{"formula": "CoTi(110) surface", "sg": "Pm-3m", "case": "16.6 Å film", "xc": "GGA-PBEsol", "remark": "doubtful", "density of states within about 0.2 eV of the Fermi level [states/eV per atom]": 0.958, "largest spin moment on one atom [μB]": 0.690}
{"formula": "IrO4Ti(010) surface", "sg": "Cmmm", "case": "9.7 Å film", "xc": "GGA-PBE", "density of states within about 0.2 eV of the Fermi level [states/eV per atom]": 0.507}